Simulation summary

When Zn3HgSe4 (Pmn21) is calculated with r2SCAN+rVV10, the shear modulus is 23.9 GPa, the tensile modulus is 63.8 GPa, the transverse contraction ratio is 0.33, the mass density is 6.19 g/cc, the hydrostatic bulk modulus is 63.5 GPa and the A^U is 0.28.
We ran r2SCAN + SOC on CaKAsI6 (P312) and found that its valence-band spin splitting is 140 meV and its CB spin splitting is 81 meV.
When Al20V2Lu (Fd-3m) is calculated with r2SCAN, the Drude plasma energy ħΩ_p is 2.67 eV, the root-mean-square Fermi velocity is 3.66 ×10⁵ m/s and the ρλ is 28.3 ×10⁻¹⁶ Ω m².
When ZnPtPdSr2 (Imm2) is calculated with r2SCAN, the Pt–Zn nearest-neighbor distance is 2.60 angstrom, the Pd–Zn nearest-neighbor distance is 2.64 angstrom and the Sr–Pt nearest-neighbor distance is 3.19 angstrom.
When Pd2Ca2Sr (C2/c) is calculated with r2SCAN, the ε″ (interband, 0.5 eV) is 65, the ε″ (interband, 0.75 eV) is 38, the ε″ (interband, 1 eV) is 29, the ε″ (interband, 1.25 eV) is 20, the ε″ (interband, 1.5 eV) is 15 and the ε″ (interband, 2 eV) is 7.8.
When V2Ti4Si3C3 (C2/c) is calculated with r2SCAN, the mean imaginary part of the interband dielectric function from 800 to 2500 nm is 29.
We ran r2SCAN+U on Cr2ScCaO8 (I-4m2) and found that its lightness (L*) is 51, its CIELAB a* is 0.00, its b* (CIELAB color) is -6 and its CIELAB chroma is 6.
When Ga4Pt2Ba (Immm) is calculated with r2SCAN, the ε″ (interband, 0.5 eV) is 67, the ε″ (interband, 0.75 eV) is 45, the ε″ (interband, 1 eV) is 27, the ε″ (interband, 1.25 eV) is 25, the ε″ (interband, 1.5 eV) is 21 and the ε″ (interband, 2 eV) is 13.